Computed values

Task: estimate the PBEsol result for rhombohedral TaBiBa₂O₆ (+2% uniaxial strain along [0001], other dimensions held).
Answer: energy relative to the unstrained cell 3.176 meV/atom and uniaxial stress, positive in tension 3.492 GPa

Q: What does PBEsol give for BaSrTi2O6 in Imm2 (+2.4% uniaxial strain along [100])?
A: The energy relative to the unstrained cell is 4.898 meV/atom and the uniaxial stress, positive in tension is 5.285 GPa.

Task: estimate the PBEsol result for CuPt-ordered Ga2AsSb in R3m (+3% uniaxial strain along [0001], other dimensions held).
Answer: energy relative to the unstrained cell 8.134 meV/atom and uniaxial stress, positive in tension 3.387 GPa

Task: estimate the PBE result for ordered PbS₀.₂₅Se₀.₂₅Te₀.₅ in Pmm2 (-0.8% biaxial strain in the (010) plane).
Answer: energy relative to the unstrained cell 1.576 meV/atom and mean in-plane stress, positive in tension -1.014 GPa

Task: estimate the rev-vdW-DF2 result for Sn₆SSe₅ in Amm2 (-1% biaxial strain in the (001) plane).
Answer: energy relative to the unstrained cell 2.166 meV/atom and mean in-plane stress, positive in tension -1.245 GPa

Task: estimate the MACE-MPA-0 (machine-learned potential) result for scandium aluminate perovskite (-1.5% uniaxial strain along [001]).
Answer: energy relative to the unstrained cell 1.959 meV/atom and uniaxial stress, positive in tension -4.360 GPa

Task: estimate the CHGNet 0.3.0 (machine-learned potential) result for ordered Sn₀.₂₅Ge₀.₅Si₀.₂₅O₂ in P-1 (+2% biaxial strain in the (001) plane).
Answer: energy relative to the unstrained cell 7.319 meV/atom and mean in-plane stress, positive in tension 5.672 GPa

Q: What does PET-OMAD-S (machine-learned potential) give for CsCl-type ruthenium aluminide (-3% uniaxial strain along [001])?
A: The energy relative to the unstrained cell is 7.610 meV/atom and the uniaxial stress, positive in tension is -6.400 GPa.